crystal  symmetry  case  theory  remark  result
Cu₂GaPtSc₄  R-3m, No. 166  (10-10)-oriented surface, 6.6-Å-thick slab  rev-vdW-DF2  doubtful: it includes the strain energy of another functional's geometry  surface formation energy 1.62 J/m2
NpIr2  Fd-3m  Hf substituting for Np, 1 in 8  BEEF-vdW  -  D(E) averaged from about 0.4 eV below to about 0.4 eV above E_F 1.849 states/eV per atom; spin polarization ratio near the Fermi energy 61.13 %; total magnetization of the cell 24.03 Bohr magnetons; maximum local spin moment 3.586 Bohr magnetons
Ba₂Sb₄Sn₂Sr  C2/m, No. 12  (010)-oriented surface, 10.7-Å-thick slab  r²SCAN  -  conduction band minimum below the vacuum level 3.09 eV
S₆TiZr₂  -  neutral vacancy on the sulfur sublattice (next to 2 Ti and 1 Zr) in a sheet, supercell size: 27 atoms  PBEsol  -  work function 5.31 eV
Au₂PdSn  I-4m2, No. 119  silver atom occupying a palladium lattice site, site fraction 1/8  vdW-DF2  doubtful: it includes the strain energy of another functional's geometry  substitution energy 0.30 eV
CuInSn  F-43m, No. 216  -  PBEsol  without LO-TO splitting  maximum zone-center phonon frequency (no LO-TO splitting) 149 cm⁻¹
double perovskite Ca₂CrO₆Sb  -  (010)-oriented surface, 8.3-Å-thick slab  HSE12s  -  maximum local spin moment 1.883 Bohr magnetons
AlIn₃N₃P  P3m1, No. 156  gallium atom occupying an indium lattice site (next to 4 N), site fraction 1/12  r²SCAN  -  substitution energy -0.66 eV